wurtzite AlN [#186], Hf-Mg pair (HfAl–MgAl), charge +1, spin 1/2, about Cs symmetry, nucleus: N with 4 Al at 1.89 to 1.90 Å, 2.89 Å from the atom with the most spin; DD-PBE0 on HSE06 geometries; isotropic ¹⁴N hyperfine coupling a 2.52 MHz; axial ¹⁴N hyperfine coupling b (A∥ = a + 2b) 3.50 MHz; quadrupole coupling eQVzz/h of ¹⁴N 0.43 MHz; net spin on the atom (in its Voronoi cell) 0.062 electrons
cubic BN, C-S pair (CB–SN), charge +1, spin 1/2, about C3v symmetry, nucleus: N with 1 C at 1.46 Å and 3 B at 1.56 to 1.61 Å, 1.46 Å from the atom with the most spin, mean of 3 alike; r2SCAN on HSE06 geometries (remark: in a test radical the isotropic part was over 25% off the all-electron value); isotropic ¹⁴N hyperfine coupling a 6.95 MHz; axial ¹⁴N hyperfine coupling b (A∥ = a + 2b) 0.67 MHz
alpha-GaN, Li-Mg pair (LiGa–MgGa), charge -1, spin 1, about Cs symmetry, nucleus: N with 3 Ga at 1.96 Å and 1 Li at 2.27 Å, 3.55 Å from the atom with the most spin; DD-PBE0 on HSE06 geometries; isotropic ¹⁴N hyperfine coupling a 11.7 MHz; axial ¹⁴N hyperfine coupling b (A∥ = a + 2b) 17.0 MHz; quadrupole coupling eQVzz/h of ¹⁴N 3.99 MHz; net spin on the atom (in its Voronoi cell) 0.729 electrons